Simulation summary

Formula & Symmetry & Method & Result \\
\hline
BaIrV2O8 & P-3 & r2SCAN meta-GGA & Ir-site V_zz 33.5 ×10²¹ V/m²; EFG asymmetry parameter η at the Ir site 0.00 \\
La3Au2In9 & Immm & r2SCAN meta-GGA & Au-site V_zz 1.56 ×10²¹ V/m²; EFG asymmetry parameter η at the Au site 0.92; magnitude of the Au quadrupole coupling constant 20.7 MHz; highest pure quadrupole resonance frequency of gold 11.7 MHz \\